{"formula": "H2O2 adsorbed on Rh(111) precovered with 1.9 (MeCp) per nm²", "case": "1.57 nm² cell", "xc": "rev-vdW-DF2", "shortest bond from adsorbate O to surface Rh [Å]": 2.31, "longest O-H bond length within the adsorbate [Å]": 1.01, "O-O bond length within the adsorbate [Å]": 1.50}